{"compound": "(2×1)-reconstructed Ge(100) surface with each dimer atom capped by a single H", "system": "etch step (*Ge)2(*GeH)GeH + MeOH(g) → (*Ge)2(*GeH)Ge(OCH3) + H2(g) (MeOH replacing H), 1.28 nm² supercell", "method": "transition-state theory on HSE06-D3(BJ)//r2SCAN+rVV10", "remark": "r2SCAN+rVV10 missed its lab check on barriers", "decadic logarithm of the barrier-crossing frequency per vacant site in s⁻¹ from the gas at 1 Torr and 25 °C": -21.7, "decadic logarithm of the barrier-crossing frequency per vacant site in s⁻¹ from the gas at 1 Torr and 250 °C": -11.6, "decadic logarithm of the barrier-crossing frequency per vacant site in s⁻¹ from the gas at 1 Torr and 600 °C": -6.0, "base-10 logarithm of the first-order rate constant in s⁻¹ for reaction of the adsorbed reactant at 25 °C": -16.4, "base-10 logarithm of the first-order rate constant in s⁻¹ for reaction of the adsorbed reactant at 250 °C": -4.5, "base-10 logarithm of the first-order rate constant in s⁻¹ for reaction of the adsorbed reactant at 600 °C": 1.8}